Formula & System & Method & Remark & Relative energy of the parent bulk polymorph, referenced to bulk monoclinic P21/c [meV per cation] \\
\hline
a free-standing (111) film of 5 cation layers cut from rhombohedral (R3) HfO2 & indexed on a 5.1 × 5.1 × 5.1 Å cell, with 2 × (O replaced by NH) on each face per 44 Å² cell, faces named by its polarization as cut & r2SCAN on r2SCAN+rVV10 geometries & not checked against measurements & 203.7 \\